Calculated properties

Calculations on O substituting for N (site 1 of 3) in TaNb6C2N5 (P-6m2) (6.67% O) with mBEEF yield an electronic density of states near the Fermi level (within about 0.4 eV) of 0.333 states/eV per atom.